{"compound": "trigonal In₃NAs₂", "space_group": "P3m1", "system": "+1% biaxial strain parallel to (101̄0)", "method": "MS0", "cell volume per atom [Å³/atom]": 24.2}
{"compound": "orthorhombic Ta₅WLi₄", "space_group": "Cmmm", "method": "DFT (r2SCAN)", "cell volume per atom [Å³/atom]": 17.3}
{"compound": "8H-silicon carbide", "system": "under an applied pressure of 2.5 GPa", "method": "WC", "calculated direct band gap [eV]": 2.779, "experiment": "SiC (3C, F-43m) at ambient pressure: smallest direct gap = 6.0 eV (298 K)"}
{"compound": "tetragonal Sr₂CaInN", "space_group": "P4/mmm", "method": "WC", "remark": "without LO-TO splitting", "highest optical phonon frequency at Γ [cm-1]": 289}
{"compound": "tetragonal Ga₃P₂Sb", "space_group": "I4̄m2", "system": "+2.4% (001) biaxial strain, out-of-plane dimension fixed", "method": "DFT (r2SCAN)", "mean distance to the closest neighbouring atom [Å]": 2.470, "min. Sb–1NN distance [Å]": 2.621, "distance from Sb to its farthest first-shell neighbor [Å]": 2.621}
{"compound": "tetragonal BaRu₂SiP", "space_group": "I4mm", "method": "DFT (r2SCAN)", "formation enthalpy [eV per atom]": -0.88}
{"compound": "hexagonal Zr₂Te", "space_group": "P6₃/mmc", "method": "hybrid DFT (HSE06)", "average DOS within approximately ±0.2 eV of the Fermi level [states/eV per atom]": 0.342}
{"compound": "hexagonal CsIrTe₂", "space_group": "P6₃/mmc", "method": "SOGGA11", "cell volume per atom [Å³/atom]": 31.6}
{"compound": "VRuPtAu", "space_group": "Pmmm", "method": "r²SCAN+D3(BJ)-ATM", "remark": "doubtful", "cell volume per atom [Å³/atom]": 14.8}
{"compound": "trigonal TiMo₃N₄", "space_group": "P3̄m1", "method": "MACE-MPA-0 (machine-learned potential)", "cell volume per atom [Å³/atom]": 9.9}
{"compound": "monoclinic ordered NiTe₀.₂₅S₀.₇₅", "space_group": "Pm", "system": "lattice parameters set to Be₄TeS₃ values", "method": "OFR2", "average DOS within approximately ±0.2 eV of the Fermi level [states/eV per atom]": 0.782}
{"compound": "orthorhombic CoRh", "space_group": "Amm2", "system": "lattice parameters set to FeCo values", "method": "DFT (PBEsol)", "mean distance to the closest neighbouring atom [Å]": 2.367, "mean Rh-site bond distance (CN = 12) [Å]": 2.424}
{"compound": "Sn3Mg3Se5Te", "space_group": "P3m1", "method": "CAM-B3LYP", "calculated direct band gap [eV]": 3.487}
{"compound": "Lu2PdAl6", "space_group": "P-3m1", "method": "DFT (PBEsol)", "lowest zone-centre optic mode frequency (negative when imaginary) [cm-1]": 83.26, "phonon-limited in-plane resistivity ρ_ab at 300 K [micro-ohm cm]": 31.29, "300 K lattice-scattering resistivity along c [micro-ohm cm]": 33.12, "λ": 0.550, "electronic MFP λ_e (T = 300 K) [nm]": 5.479}
{"compound": "monoclinic ordered Hf₀.₂₅Ti₀.₂₅Zr₀.₅S₁.₅Se₀.₅", "space_group": "Cm", "method": "HSE06+D3", "calculated electronic band gap [eV]": 1.18}
{"compound": "orthorhombic ordered In₀.₂₅Ga₀.₇₅Sb", "space_group": "Amm2", "method": "DFT (PBEsol)", "lowest zone-centre optic mode frequency (negative when imaginary) [cm-1]": 31.33, "isotropic average of the lattice thermal conductivity tensor at 300 K [W/m-K]": 12.56, "Tr(κ_L)/3 at 300 K with zero isotopic mass variance [W/m-K]": 12.70}
{"compound": "tetragonal scheelite bismuth vanadate", "system": "-1% biaxial strain parallel to (001)", "method": "hybrid DFT (HSE06)", "calculated direct band gap [eV]": 3.353}
{"compound": "hexagonal ordered GaTe₀.₅S₀.₅", "space_group": "P6₃mc", "system": "under an applied pressure of 1 GPa", "method": "DFT (LDA)", "remark": "without LO-TO splitting", "highest optical phonon frequency at Γ [cm-1]": 325}
{"compound": "MnP-type nickel monosilicide", "space_group": "Pnma", "system": "under uniaxial strain of -1% in the [100] direction", "method": "DFT (r2SCAN)", "lowest zone-centre optic mode frequency (negative when imaginary) [cm-1]": 158.2}
{"compound": "orthorhombic IrPdO₄", "space_group": "Cmmm", "system": "+2.25% biaxial strain parallel to (001)", "method": "DFT (r2SCAN)", "remark": "without LO-TO splitting", "highest optical phonon frequency at Γ [cm-1]": 681}
{"compound": "Sr2Pd", "space_group": "Fm-3m", "method": "MACE-MPA-0 (machine-learned potential)", "cell volume per atom [Å³/atom]": 35.9}
{"compound": "tetragonal ordered Si₀.₅Ge₀.₁Sn₀.₄", "space_group": "I4̄m2", "method": "DFT (r2SCAN)", "formation enthalpy [eV per atom]": 0.15}
{"compound": "tetragonal Ta₃Cr", "space_group": "P4/mmm", "method": "DFT (PBEsol)", "remark": "without LO-TO splitting", "highest optical phonon frequency at Γ [cm-1]": 258}
{"compound": "hexagonal nitrogen", "space_group": "P6₃/mmc", "system": "under uniaxial strain of +3% in the [112̄0] direction", "method": "r²SCAN+D3(BJ)", "ΔE vs. the undeformed cell [meV per atom]": -0.334, "uniaxial stress (tension positive) [GPa]": 0.132}
{"compound": "triclinic ordered KSbS₀.₅Se₁.₅", "space_group": "P1", "method": "PET-OMAD-S (machine-learned potential)", "bulk modulus B_0 [GPa]": 16}
{"compound": "triclinic Cd₂Zn₄SeS₅", "space_group": "P1", "system": "under uniaxial strain of +1% in the [001] direction", "method": "HLE16", "calculated direct band gap [eV]": 2.958}
{"compound": "trigonal ordered AlP₀.₂₅Sb₀.₇₅", "space_group": "P3m1", "method": "hybrid DFT (HSE06)", "cell volume per atom [Å³/atom]": 27.0}
{"compound": "rhombohedral AlB₄N₃P₂", "space_group": "R3m", "system": "-3% biaxial strain parallel to (0001)", "method": "DFT (r2SCAN)", "ΔE vs. the undeformed cell [meV per atom]": 30.44, "avg. in-plane stress (+ = tension) [GPa]": -18.20}
{"compound": "cubic nickel germanate", "space_group": "Fd3̄m", "system": "under an applied pressure of 4 GPa", "method": "DFT (PBEsol)", "calculated electronic band gap [eV]": 0.62}
{"compound": "Ga2PSb", "space_group": "R3m", "system": "+2.4% biaxial strain in the (0001) plane, other dimensions held", "method": "r²SCAN+rVV10", "calculated electronic band gap [eV]": 0.00}
{"compound": "tetragonal silver aluminum selenide", "space_group": "P4₂/m", "method": "DFT (r2SCAN)", "remark": "doubtful", "isotropic average of the lattice thermal conductivity tensor at 300 K [W/m-K]": 2.340, "phonon thermal conductivity perpendicular to the c-axis at 300 K [W/m-K]": 1.185, "lattice thermal conductivity κ_L along c at 300 K [W/m-K]": 4.648, "Tr(κ_L)/3 at 300 K with zero isotopic mass variance [W/m-K]": 2.385}
{"compound": "tetragonal ZrVAg", "space_group": "P4/nmm", "system": "under an applied pressure of 5 GPa", "method": "PET-OMat-S (machine-learned potential)", "cell volume per atom [Å³/atom]": 17.3}